DFT results

Ag2BaSiS4 [I222, #23] | r²SCAN+rVV10 | calculated bandgap energy: 1.31 eV; vs measured: Ag2BaSiS4 (tetragonal, I-42m): band gap = 2.2 eV
KTi18Ga6C9O6 [P-31m] | r²SCAN | average volume per atom: 13.4 A^3/atom
poitevinite (CuSO4·H2O) | r²SCAN | net magnetic moment μ: 0.00 μ_B/atom
RhGaSe3 [Pnma, #62], elements: metals | r²SCAN | lowest formation energy of an AB + BA antisite defect pair: 1.63 eV
PdIn2 [Fm-3m] | r²SCAN | heat of formation: -0.48 eV/atom
TiIn2HgS6 [I4_1/amd, #141], interstitial Ag (Ag_i) | r²SCAN+rVV10 | relaxation volume of one Ag interstitial: 0.8 Å^3 | total magnetic moment of the cell with one extra Ag atom relative to the pristine cell: 0.00 Bohr magnetons
trimanganese silicide [P4_2/n, #86] | r²SCAN | modulus of rigidity: 62 GPa | Young's modulus (Y): 151 GPa
PbScO2 [R-3m] | r²SCAN | mass per unit volume: 7.51 g cm⁻³ | energy above the lowest-energy combination of other phases: 107 meV/atom | cohesive energy of the solid: 5.75 eV/atom | DOS(EF): 0.09 per eV per atom
V16BeAg8Ca3O48 [P1, #1] | GGA-PBEsol | average volume per atom: 13.7 A^3/atom
Sn4Cu5 [Imm2, #44] | r²SCAN | net magnetic moment μ: 0.00 μ_B/atom
Sn3Mo4Hf8ScB20 (0001) [P-3m1, #164] | r²SCAN | *OH adsorption energy ΔE from r2SCAN: -1.16 eV | *H2O adsorption energy ΔE from r2SCAN: -0.97 eV | r2SCAN adsorption energy difference (OH minus H2O): -0.19 eV
Au2AsP2 [C2/m] | r²SCAN | net magnetic moment μ: 0.00 μ_B/atom
B2 CoFe (110) [Pm-3m, #221] | r²SCAN+rVV10 | WF: 5.02 eV
Cd2AgNi [Fm-3m, #225] | r²SCAN | heat of formation: 0.06 eV/atom
RuBa4O6 [I4/mmm, #139] | r²SCAN (remark: the magnetic order is undecided) | net magnetic moment μ: 0.18 μ_B/atom
Pt2TlSe3 [P-3m1, #164] | r²SCAN+rVV10 | heat of formation: -0.50 eV/atom
AgY4Na3Se4S4 [C2/m, #12] | r²SCAN | average volume per atom: 23.9 A^3/atom
Nb8Ag5O24 [P2/m, #10] | r²SCAN | average volume per atom: 15.3 A^3/atom
Cs8Mo3O12(AsO4) [P21] | r²SCAN+U | mass per unit volume: 4.32 g cm⁻³ | energy above the lowest-energy combination of other phases: 27 meV/atom
ZrSc4N4 [I4/m, #87] | r²SCAN | calculated bandgap energy: 0.00 eV
In2Hf4C3 (0001) [P-3m1, #164] | r²SCAN (remark: on (0001), next to In) | r2SCAN E_act for surface dissociation of H2 (gas-phase initial state): 1.09 eV | r²SCAN transition state energy for dissociative chemisorption of H2: 1.09 eV | dissociative chemisorption energy of H2 with fragments on neighbouring sites at the r²SCAN level: 0.26 eV
CoNb2S6 [P-3m1] | r²SCAN+rVV10 | bulk modulus: 55 GPa
Pd2Cu [I4/mmm] | r²SCAN | bulk modulus: 178 GPa
V2O5·H2O [P1] | r²SCAN+D4 | mass per unit volume: 3.16 g cm⁻³ | energy above the lowest-energy combination of other phases: 61 meV/atom
SnPbCa2Te4 [R-3m, #166] | r²SCAN+rVV10 | mass per unit volume: 5.79 g cm⁻³ | energy above the lowest-energy combination of other phases: 39 meV/atom | cohesive energy of the solid: 3.74 eV/atom
Rh2FeMg [Fm-3m, #225] | r²SCAN | modulus of rigidity: 82 GPa | Young's modulus (Y): 212 GPa
Ir4Sc16Ba15O45 [C2/m, #12] | r²SCAN | net magnetic moment μ: 0.00 μ_B/atom
Mo3ZrN3 [P4mm, #99] | r²SCAN | heat of formation: -0.75 eV/atom
SnOs2Sc4Ba [P4mm, #99] | r²SCAN+rVV10 | average volume per atom: 26.5 A^3/atom
In2TeSe4 [I4/m, #87] | an optimally tuned hybrid (PBE-based, with a spin-orbit correction) | calculated Eg^dir − Eg (optimally tuned hybrid): 0.15 eV
GaMoTaB3 [Cmcm, #63] | r²SCAN | modulus of rigidity: 172 GPa | Young's modulus (Y): 423 GPa
SnThLi3As3 [R-3m, #166] | HSEsol | heat of formation: -0.83 eV/atom